First-principles data

the gas-phase release of a singly charged hydrogen cation from AlH(SH)⁺ to form Al(SH) was studied in ωB97M-V//ωB97X-D3(BJ) (remark: not checked against measurements), where its 0 K dissociation energy equals 8.07 eV.
the aqueous conversion of [Co(C6H4O2)(H2O)4] (octahedral, quartet, ligand bound by 2 phenolic O) to [Co(C6H5O2)(OH)(H2O)2] (trigonal bipyramidal, quartet, ligand bound by 1 phenolic O and 1 phenolic OH, protonated at coordinated phenolic O) (balanced by liquid water; ligand, in any protonation state: catecholate) was studied in PBE0-D3(BJ)/SMD//B3LYP-D4 with no outer waters (remark: not checked against measurements), where its change in standard Gibbs free energy at 25 °C equals 11.3 kJ/mol.
Within rev-vdW-DF2//r2SCAN+rVV10, the reaction N-H* + Mo(cht)(CO)3 → N-Mo(CO)3(cht·H)* (Mo(cht)(CO)3 = tricarbonyl(cycloheptatriene)molybdenum) on amorphous Si3N4, surface groups: 4.3 NH2/nm² + 4.3 NH/nm² (1.16 nm² supercell) (remark: not checked against measurements; its edge-sharing tetrahedra may be unusually reactive; one patch of a glass that a learned potential made; the slab has a lower form) is found to have an energy change of reaction from isolated reactants to adsorbed products of 0.44 eV.
Au on Ge's site in zinc-blende GeSi in F-43m was studied in HSE06 (remark: a charge may not be stable), where its lower limit of the stable charge states equals -2 e.
Within scalar-relativistic r2SCAN, the isolated neutral Se–Sr diatomic system (classical trajectories on the repulsive branch of the lowest potential curve found, Se impinging on stationary Sr, laboratory impact energy) (remark: not checked against measurements) is found to have a Sn(E = 190 eV) of 450 eV Å², a Sn(E = 570 eV) of 808 eV Å², a Sn(E = 1901 eV) of 1410 eV Å² and a Sn(E = 5704 eV) of 2230 eV Å².
Cu at the Si position in 4H-SiC in P63mc (4H polytype, charge 0, spin 3/2, on the hexagonal site of Si, about C3v symmetry, nucleus: C with 4 Si at 1.88 to 1.89 Å, 4.75 Å from the atom with the most spin, mean of 3 alike) was studied in HSE06, where its A(¹³C) principal value (smallest in magnitude) equals 2.67 MHz, its ¹³C hyperfine principal value A2 (intermediate in magnitude) equals 2.77 MHz, its A(¹³C) principal value (largest in magnitude) equals 6.45 MHz and its core-polarization correction to the ¹³C Fermi-contact hyperfine coupling equals -1.22 MHz.
Within r2SCAN + transition-state theory with r2SCAN vibrations, the Si adatom on Si/Ti-terminated C54 TiSi2(100) (ideal cut, with a the shortest axis and c the longest) (remark: this method missed its lab check on pure metals' adatoms; a lower path may exist; this ideal face wouldn't be stable in equilibrium; the path runs obliquely to this direction) is found to have a log10 of the surface-defect hopping diffusivity in cm²/s at 300 °C, transverse to [0-11] of -12.9.
Nb at the La position in hexagonal La2O3 in P-3m1 was studied in DD-RSH-CAM (remark: this charge state isn't settled), where its minimum Nb–O interatomic distance in charge state +3 equals 1.85 Å and its niobium displacement from the lattice site in the +3 charge state equals 0.40 Å.
Within RPBE-D3//r2SCAN+rVV10, SF6 adsorbed on bare AlN(10-10) (coverage 1.08 per nm², reacted: split into SF3 (on N) and 3 × F (on Al), 3 S-F bonds opened) (remark: not checked against measurements; other products may be lower) is found to have a reactive chemisorption energy, gas-phase reference (negative = exothermic) of -5.35 eV.
Cr at the In position in bixbyite In2O3 in Ia-3 (charge +1, spin 1, on the In site with 6 O at a mean 2.19 Å, about C2 symmetry, nucleus: In with 6 O at 2.16 to 2.30 Å, 3.35 Å from the atom with the most spin, mean of 2 alike) was studied in HSE06 (remark: the isotropic part lacks core polarization), where its smallest-magnitude principal value of the ¹¹⁵In hyperfine tensor equals 37.5 MHz, its indium-115 hyperfine tensor eigenvalue with the second-largest absolute value equals 37.7 MHz and its A(¹¹⁵In) principal value (largest in magnitude) equals 41.2 MHz.
Within r2SCAN on r2SCAN+rVV10 geometries, one He atom in Nb2O5 (amorphous) (bottleneck of one cell, ring = 7 Nb + 7 O, d(bottleneck center–nearest atom) = 1.98 Å in the unperturbed host, guest–host d_min = 2.12 Å for He···O) (remark: not checked against measurements; a learned potential made the glass) is found to have a bottleneck energy of the easiest permeation path through the glass, relative to the permeant in vacuum of 0.77 eV and a diffusion activation energy ED (maximum along the most favourable pathway through the glass, measured from the most stable site) of 0.75 eV.
Within a mean-field microkinetic model on optB88-vdW//rev-vdW-DF2 (worse than guessing on published processes), thermal ALD of Ru on Ru(0001) from Ru(C6H6)(tmm), then NH3 (doses: 10 Pa for 2 s then 100 Pa for 10 s, with 5 s purges, tmm: trimethylenemethane) (remark: this model missed its lab check; the model has no sink for the precursor's carbon, so any that stays limits growth; self-limited growth, with solid C favoured) is found to have a net Ru growth per cycle at 400 °C of 0.94 atoms/nm².